With PET-OMat-S (machine-learned potential), we obtain for vanadium iron boride (VFe7B4) (space group Cmm2) a formation energy of -0.34 eV/atom. With HSE06@PBE, we obtain for Ga-jadeite (NaGaSi2O6) (uniaxial [010] strain of +2.25%) a calculated smallest direct gap of 5.894 eV.